DFT (r2SCAN) gives Fe-site Cr (Cr_Fe) in tetrataenite (NiFe) (1 out of 16) (remark: doubtful) a density of states within about 0.4 eV of the Fermi energy of 0.613 states/eV per atom, a spin polarisation in the vicinity of the Fermi level of -51.79 %, a cell spin magnetic moment of 49.76 μ_B and a largest local magnetic moment (spin contribution) of 2.971 μ_B.